First-principles data

Compound  Symmetry  Case  Functional  Remark  Result
amorphous InGaZnO4 quenched at 3 K/ps  -  O atom (bonded to 1 In, 1 Ga and 2 Zn; to 1 In, 1 Ga and 1 Zn without the defect; 3.16 Å from the defect) at interstitial H (charge -1; as a hydroxyl; nearest metals Ga at 2.4 Å, Ga at 2.4 Å, Zn at 2.5 Å, In at 3.1 Å and In at 3.2 Å)  LAK on r2SCAN geometries  such values missed their lab check; a learned potential made the glass; metals trap two of the electrons, and in HSE06 such forms are almost never as stable as charge +1; includes a lasting rearrangement of the glass  ¹⁷O QCC (C_Q) -2.31 MHz
face-centered cubic rhodium metal  -  Si–vacancy pair moving on the Rh sublattice, path: the lowest for long-range travel  RPBE  the same calculation in PBEsol missed its lab check  migration volume ΔVm = ∂Em/∂P 2.9 Å^3; dE_m/dε for in-plane biaxial strain, (111) plane (ε > 0 in tension, min. over orientations) -82 meV/%; biaxial strain sensitivity of the activation energy for migration, (111) plane, tension positive, signed maximum over orientations -7 meV/%; smallest signed change in migration barrier per unit tensile strain over all orientations, uniaxial stress along [100] -77 meV/%; largest (most positive) strain coefficient of the migration energy among orientations, under uniaxial tension along [100] 13 meV/%
(010) 180° domain wall in orthorhombic Pca21 Hf0.5Zr0.5O2  -  with the tetragonal pattern reversed and the polar layers in register, which is locally Pbca, cations ordered in planes that alternate along c, at +2% biaxial strain across the polar axis  HSE06 on r2SCAN+rVV10 geometries  not checked against measurements  calculated band-gap energy (of a single domain, on the supercell's k-mesh) 5.59 eV; calculated band-gap energy (with the walls, on the supercell's k-mesh) 5.51 eV; valence-band offset relative to a single domain -0.01 eV; conduction band offset relative to a single domain -0.09 eV
Pt(MeCp)Me3 adsorbed on bare W(110)  -  coverage 0.88 per nm², intact  r2SCAN+rVV10  partly dissociated, with a bond stretched by over 18%; at best metastable, as a reacted form is lower in r2SCAN+rVV10  closest bonding distance of adsorbate Pt to surface W 2.83 angstrom; closest bonding distance of adsorbate C to surface W 2.19 angstrom; closest bonding distance of adsorbate H to surface W 1.91 angstrom; maximum change in Pt–C bond length upon adsorption 0.715 angstrom; maximum change in C–H bond length upon adsorption 0.124 angstrom; largest C-C bond length change, adsorbed minus free molecule 0.108 angstrom
bare Mo(110)  -  reaction MoO2Cl2 → MoO2Cl* + Cl* at a full inhibitor layer of C6H6 (bound by C6H6 → C6H5* + ½ H2; 2.6 per nm²), 1.54 nm² cell  r2SCAN+rVV10  not checked against measurements; from a constrained structure, not a true saddle; the inhibitors move aside, over an unknown barrier; the top may be a constrained point on the way into the layer  ETS relative to the separated reactants -0.98 eV
BuSH adsorbed on bare Ru(0001)  -  coverage 0.99 per nm², intact  r2SCAN+rVV10  at best metastable, as a reacted form is lower in r2SCAN+rVV10  q_ads (Bader, net) -0.01 e; work function shift upon adsorption -1.16 eV
β-Si3N4  P63/m  O on N's site next to interstitial O, in its lowest form at each charge  HSE06  not checked against measurements  lowest principal value of the force dipole tensor at defect charge q = -3, Fermi level at the top of the valence band (positive when it dilates the crystal) -1.1 eV; middle principal elastic dipole moment at charge -3, Fermi level at VBM (sign convention: positive expands the crystal) 5.0 eV; elastic dipole tensor, max. principal value (q = -3, EF at VBM, > 0 for expansion) 21.0 eV
S replacing Sc at the Σ11(113)[1-10] symmetric tilt GB of L1_2-Al3Sc  -  substituting on the most compressed Sc site, one solute atom per 1.11 nm²  r2SCAN  not checked against measurements; the solute relaxes over 1 Å off that site  segregation energy relative to a substitutional site in bulk Al3Sc (negative = favorable segregation) -0.37 eV
shorted capacitor of polar (Pca21) Hf0.5Zr0.5O2 (001) on Ti-ended TiN(111) and under W(110)  -  8 cation planes thick, ordered alloy, rock-salt TiN and bcc W strained to fit the film, abrupt single-domain model, polarization counted from cubic fluorite, polarized toward the top interface, at the interface that the polarization points toward  r2SCAN+rVV10  not checked against measurements  number of contacts from film Hf to electrode W, normalized by interface area 15.1 per nm²; shortest distance from a film hafnium atom to an electrode tungsten atom 2.83 angstrom; mean contact distance between the film's hafnium and the electrode's tungsten atoms 3.29 angstrom
amorphous oxide of In and Ga in the atomic ratio 1:1  -  O atom (bonded to 1 In and 2 Ga; 3.34 Å from the defect) at an O vacancy holding two H (charge +2; as one H on metal and a hydroxyl; the missing O was bonded to 2 In and 1 Ga; nearest metals Ga at 1.9 Å, In at 2.3 Å, In at 2.3 Å, Ga at 3.6 Å and In at 3.7 Å)  HSE06 on r2SCAN geometries  such values missed their lab check; a learned potential made the glass  ¹⁷O QCC (C_Q) 5.52 MHz
Ti2AlN  P63/mmc, hexagonal  H bound to the Al vacancy, H next to 3 Ti, including the vacancy's formation, H taken from H2 gas, removed Al referred to the pure element  r2SCAN+rVV10 on rescaled r2SCAN geometries  not checked against measurements  solution energy E_sol excluding zero-point energy 2.18 eV; energy of solution corrected for zero-point vibrations using r2SCAN frequencies 2.25 eV
the gas-phase dissociative electron attachment e⁻ + TiBr → Ti + Br⁻  -  -  r2SCAN-D4//ωB97X-D3(BJ)  not checked against measurements; a ground state's spin is unsure  thermochemical onset at 0 K 1.21 eV
ion-pair production in the gas phase (e + FeOCl → FeO⁺ + Cl⁻ + e)  -  -  PBE0-D3(BJ)//ωB97X-D3(BJ)  not checked against measurements; a ground state's spin is unsure  thermochemical onset at 0 K 9.10 eV
Ti_6 on clean Si(100)-p(2×2) with buckled dimers  -  unreacted with the surface  rev-vdW-DF2  the same calculation in r2SCAN+rVV10 missed its lab check; an atom lies within the surface; a larger cell may hold a lower, longer shape; rests on an intact structure that is metastable against reacting with the surface; the flat form isn't level  energy of the heaped or upright form less the flat-lying form 1.15 eV
non-crystalline HfO2 with 6.7 surface OH groups per square nanometer  -  reaction [C6H13S]* + HfCl4 → Cl* + [C6H13S]HfCl3 at a full inhibitor layer of hexanethiol (bound by HexSH + OH* → C6H13S* + H2O; 4.2 per nm²), less one molecule per cell,, 1.19 nm² cell  optB88-vdW//r2SCAN+rVV10  not checked against measurements; one patch of a glass that a learned potential made; the separated products may be too high  overall reaction energy, separated reactants to separated products 0.44 eV
aqueous conversion of [Mg(H3SiO4)(H2O)5]⁺ (octahedral, singlet, ligand bound by 1 O, protonated at O ×3) to [Mg(H3SiO4)(H2O)4]⁺ (octahedral, singlet, ligand bound by 1 O and 1 OH, protonated at O ×2 and coordinated O)  -  balanced by liquid water; ligand, in any protonation state: silicate  LC-ωPBE-D3(BJ)/SMD//B3LYP-D4 with no outer waters  not checked against measurements  standard ΔG at 25 °C 9.3 kJ mol⁻¹